{"formula": "gaseous TaF3(NiPr2)", "case": "name: (diisopropylamido)trifluorotantalum", "xc": "ωB97M-V//ωB97X-D3(BJ)", "remark": "not checked against measurements", "adiabatic ionization energy (the cation is rearranged) [eV]": 6.12}
{"formula": "gaseous NiCl2(OMe2)", "case": "name: dichloro(dimethyl ether)nickel", "xc": "CCSD(T)//ωB97X-D3(BJ)", "remark": "not checked against measurements; a ground state's spin is unsure", "adiabatic ionization energy [eV]": 9.84}
{"formula": "gaseous Co(CO)2(thf)", "case": "name: dicarbonyl(tetrahydrofuran)cobalt", "xc": "ωB97M-V//ωB97X-D3(BJ)", "remark": "not checked against measurements", "adiabatic ionization energy [eV]": 5.45}
{"formula": "gaseous YH(OiPr)", "case": "name: hydrido(isopropoxo)yttrium", "xc": "ωB97M-V//ωB97X-D3(BJ)", "remark": "not checked against measurements", "adiabatic ionization energy [eV]": 5.59}
{"formula": "gaseous La(NH2)(NEtMe)", "case": "name: amido(ethylmethylamido)lanthanum", "xc": "ωB97M-V//ωB97X-D3(BJ)", "remark": "not checked against measurements", "adiabatic ionization energy [eV]": 4.58}
{"formula": "gaseous Sb(tBu)Cl", "case": "name: (tert-butyl)chloroantimony", "xc": "ωB97M-V//ωB97X-D3(BJ)", "remark": "not checked against measurements", "adiabatic ionization energy [eV]": 7.62}
{"formula": "gaseous Hf(OMe)2(OSiMe3)", "case": "name: dimethoxo(trimethylsiloxo)hafnium", "xc": "ωB97M-V//ωB97X-D3(BJ)", "remark": "not checked against measurements", "adiabatic ionization energy (the cation is rearranged) [eV]": 5.56}
{"formula": "gaseous As(NH2)(OtBu)", "case": "name: amido(tert-butoxo)arsenic", "xc": "ωB97M-V//ωB97X-D3(BJ)", "remark": "not checked against measurements", "adiabatic ionization energy [eV]": 6.29}
{"formula": "gaseous CoF(tmeda)", "case": "name: fluoro(tetramethylethylenediamine)cobalt", "xc": "ωB97M-V//ωB97X-D3(BJ)", "remark": "not checked against measurements", "adiabatic ionization energy [eV]": 5.29}
{"formula": "gaseous Te(NH2)(NHtBu)", "case": "name: amido(tert-butylamido)tellurium", "xc": "CCSD(T)//ωB97X-D3(BJ)", "remark": "not checked against measurements; the ion is at best metastable", "adiabatic ionization energy [eV]": 7.28}
{"formula": "gaseous Hf(NHMe)(NMe2)2", "case": "name: bis(dimethylamido)(methylamido)hafnium", "xc": "ωB97M-V//ωB97X-D3(BJ)", "remark": "not checked against measurements", "adiabatic ionization energy [eV]": 5.30}
{"formula": "gaseous Co(EtCp)(OH)", "case": "name: (ethylcyclopentadienyl)(hydroxo)cobalt", "xc": "ωB97M-V//ωB97X-D3(BJ)", "remark": "not checked against measurements; a ground state's spin is unsure", "adiabatic ionization energy [eV]": 7.72}
{"formula": "gaseous PdCp2", "case": "name: bis(cyclopentadienyl)palladium", "xc": "B2GP-PLYP-D3(BJ)//ωB97X-D3(BJ)", "remark": "not checked against measurements; a ground state's spin is unsure; a structure keeps a stray imaginary mode", "adiabatic ionization energy [eV]": 5.63}
{"formula": "gaseous Cr(CO)2(NO)", "case": "name: dicarbonyl(nitrosyl)chromium", "xc": "ωB97M-V//ωB97X-D3(BJ)", "remark": "not checked against measurements; spin-contaminated; a ground state's spin is unsure", "adiabatic ionization energy [eV]": 6.82}
{"formula": "gaseous YCl2(PMe3)", "case": "name: dichloro(trimethylphosphine)yttrium", "xc": "ωB97M-V//ωB97X-D3(BJ)", "remark": "not checked against measurements", "adiabatic ionization energy [eV]": 5.16}
{"formula": "gaseous Zr(SiH3)(NMe2)2", "case": "name: bis(dimethylamido)(silyl)zirconium", "xc": "ωB97M-V//ωB97X-D3(BJ)", "remark": "not checked against measurements", "adiabatic ionization energy [eV]": 5.79}
{"formula": "gaseous Se(NiPr2)", "case": "name: (diisopropylamido)selenium", "xc": "ωB97M-V//ωB97X-D3(BJ)", "remark": "not checked against measurements", "adiabatic ionization energy [eV]": 7.35}
{"formula": "gaseous La(NCO)2", "case": "name: bis(isocyanato)lanthanum", "xc": "ωB97M-V//ωB97X-D3(BJ)", "remark": "not checked against measurements", "adiabatic ionization energy [eV]": 5.66}
{"formula": "gaseous Zr(NHtBu)(OMe)2", "case": "name: (tert-butylamido)dimethoxozirconium", "xc": "ωB97M-V//ωB97X-D3(BJ)", "remark": "not checked against measurements", "adiabatic ionization energy (the cation is rearranged) [eV]": 5.54}